Simulation summary

Compound & Space group & Functional & Volume [Å³/atom] \\
\hline
Sr2Lu2O5 & Cmc21 & r²SCAN & 15 \\
In2NbO5 & P63/mmc, #194 & r²SCAN & 15 \\
Hf2TaC2N & P-3m1, #164 & r²SCAN & 12 \\
GeN & P63/mmc, #194 & r²SCAN & 14 \\
LiBaCuGeSe4 & I-4, #82 & r2SCAN+rVV10 & 25 \\
FeSc4SbO10 & Pm, #6 & r2SCAN+U & 11 \\
Mn5TeCl9 & P21212, #18 & r²SCAN & 23 \\
Cu5Si3 & P-3m1, #164 & r²SCAN & 14 \\